compound, space group, case, method, remark, formation energy per atom [eV atom⁻¹]
MoSeTe, Pmn21, "sheet, 1 layer", r2SCAN+rVV10, doubtful: it includes the strain energy of another functional's geometry, -0.36
ordered NbS0.75SeTe0.25, "Cm, monoclinic", -, DFT-LDA, -, -0.99